First-principles data

At the HSE06+D3(BJ)//r²SCAN+rVV10 level, a 2-atom W cluster on Si(100)-(2×1), with one Cl on each dimer atom (lowest form found, including any reaction with the surface) (remark: the same calculation in r2SCAN+rVV10 missed its lab check; an atom lies within the surface; includes the cost of raising sunken adatoms to the surface; it reacts with the surface, and a lower structure may well be missing) shows a binding energy per atom relative to isolated adatoms (positive = bound) of 0.64 eV.